{"compound": "MgCo2S4 (magnesium cobalt sulfide)", "space_group": "#227", "system": "neutral Cu interstitial (Cu_i), 28-atom host supercell", "method": "DFT-PBEsol", "remark": "doubtful: the moment doesn't fit the electron count, so bands are partly filled on this k-mesh", "cell spin magnetic moment [μB]": 0.655, "maximum atom-resolved spin moment [μB]": 0.361}
{"compound": "Cd2ZnS2Se", "space_group": "#156", "system": "As at the S position (As_S) (next to 3 Cd and 1 Zn), x_As = 25%", "method": "DFT-PBE", "remark": "doubtful", "cell spin magnetic moment [μB]": 0.184, "maximum atom-resolved spin moment [μB]": 0.060}
{"compound": "Mg2GeSiN4", "space_group": "I-4", "system": "neutral Si vacancy, 40-atom cell", "method": "DFT (LDA)", "cell spin magnetic moment [μB]": 4, "maximum atom-resolved spin moment [μB]": 0.284}
{"compound": "Ga6P5As", "space_group": "#156", "system": "neutral vacancy on the P sublattice (V_P) (site 2 of 5), 36-atom host supercell", "method": "DFT-PBEsol", "remark": "doubtful", "cell spin magnetic moment [μB]": 0.003, "maximum atom-resolved spin moment [μB]": 0.000}
{"compound": "GaAl5N6", "space_group": "#8", "system": "neutral vacancy on the Al sublattice (V_Al) (site 5 of 5), 36-atom host supercell", "method": "mBJ", "cell spin magnetic moment [μB]": 3, "maximum atom-resolved spin moment [μB]": 0.505}
{"compound": "Al5P4As", "space_group": "Cm", "system": "neutral Al vacancy (next to 1 As and 3 P), 30-atom cell", "method": "SCAN", "cell spin magnetic moment [μB]": 3, "maximum atom-resolved spin moment [μB]": 0.309}
{"compound": "CsLaAsCl", "space_group": "#160", "system": "Se at the Cl position (Se_Cl), 1 in every 7 substituted", "method": "DFT-PBEsol", "remark": "doubtful", "cell spin magnetic moment [μB]": 0.210, "maximum atom-resolved spin moment [μB]": 0.018}
{"compound": "Y2Si2O7 (YPS)", "space_group": "#11", "system": "Zr at the Y position (Zr_Y), 1 in every 8 substituted", "method": "r²SCAN+D3(BJ)", "cell spin magnetic moment [μB]": 1, "maximum atom-resolved spin moment [μB]": 0.430}
{"compound": "Zn2SiGeAs4", "space_group": "#82", "system": "Bi at the Ge position (Bi_Ge), 1 in every 4 substituted", "method": "r²SCAN+rVV10", "remark": "doubtful", "cell spin magnetic moment [μB]": 0.111, "maximum atom-resolved spin moment [μB]": 0.009}
{"compound": "Ta3NbN4O4", "space_group": "#8", "system": "C at the N position (C_N) (next to 1 Nb and 1 Ta), x_C = 8.33%", "method": "DFT-r2SCAN", "cell spin magnetic moment [μB]": 1, "maximum atom-resolved spin moment [μB]": 0.360}
{"compound": "BN (boron nitride)", "space_group": "#36", "system": "neutral vacancy on the B sublattice (V_B), biaxially strained by -3% in the (10-10) plane, cell of 32 atoms", "method": "DFT-PBEsol", "cell spin magnetic moment [μB]": 2.952, "maximum atom-resolved spin moment [μB]": 0.433}
{"compound": "layered α-lithium aluminium oxide", "system": "Cd at the Al position (Cd_Al), +1% biaxial strain in the (0001) plane (cubic {111}), 7.69% Cd substitution", "method": "DFT-PBEsol", "cell spin magnetic moment [μB]": 1, "maximum atom-resolved spin moment [μB]": 0.129}